Calculated properties

Crystal & Space group & System & Functional & Remark & Result & observed \\
\hline
Mg$_3$Zn$_2$S$_5$ & I$\bar{4}$m2 & - & r²SCAN & - & mean electronic relative permittivity 4.366; long-wavelength refractive index (mean over directions) 2.089 & - \\
K$_3$RbGe$_2$As$_4$ & Cm & +2% axial strain in the [100] direction & PBEsol & doubtful & mean electronic relative permittivity 7.175; long-wavelength refractive index (mean over directions) 2.679 & - \\
rutile TiO2 & P42/mnm & +3.6% shear strain between [110] and [001] & r²SCAN & - & mean electronic relative permittivity 7.008; long-wavelength refractive index (mean over directions) 2.647 & unstrained TiO2 (rutile, P42/mnm): electronic permittivity 7.37 (weighted mean over directions), refractive index 2.58 (single crystal, at 633 nm) \\
ZrGeO$_4$ & I$\bar{4}$m2 & - & AK13 & - & mean electronic relative permittivity 3.983; long-wavelength refractive index (mean over directions) 1.996; birefringence (extraordinary less ordinary index) 0.024 & - \\
CdHg3F8 & Pm & - & PBEsol & doubtful & mean electronic relative permittivity 4.046; long-wavelength refractive index (mean over directions) 2.011 & - \\
Ba$_3$Lu$_4$O$_9$ & R3 & +2.25% shear, axes [1$\bar{1}$00] and [0001] & r²SCAN+D3(BJ)-ATM & - & mean electronic relative permittivity 4.012; long-wavelength refractive index (mean over directions) 2.003 & - \\
Cs$_2$TlInTe$_2$ & Pm & - & r²SCAN & - & mean electronic relative permittivity 6.274; long-wavelength refractive index (mean over directions) 2.505 & - \\
CaBeSi$_2$As$_4$ & I$\bar{4}$ & - & PBEsol & doubtful & mean electronic relative permittivity 11.89; long-wavelength refractive index (mean over directions) 3.448 & - \\
BaAl$_2$O$_4$ & C2 & - & r²SCAN & - & mean electronic relative permittivity 2.857; long-wavelength refractive index (mean over directions) 1.690 & BaAl2O4 (P63): refractive index 1.683 (at 589 nm) \\
LaYO2Se & I4mm & - & r²SCAN & - & mean electronic relative permittivity 5.573; long-wavelength refractive index (mean over directions) 2.361; birefringence (extraordinary less ordinary index) -0.185 & - \\
Ag$_2$VPO$_6$ & C2/m & pressurized to 8 GPa & PBEsol & - & mean electronic relative permittivity 5.747; long-wavelength refractive index (mean over directions) 2.397 & - \\
CaAgRhH$_6$ & F$\bar{4}$3m & +1.5% axial strain in the [001] direction & LDA & - & mean electronic relative permittivity 5.776; long-wavelength refractive index (mean over directions) 2.403; birefringence (extraordinary less ordinary index) 0.011 & - \\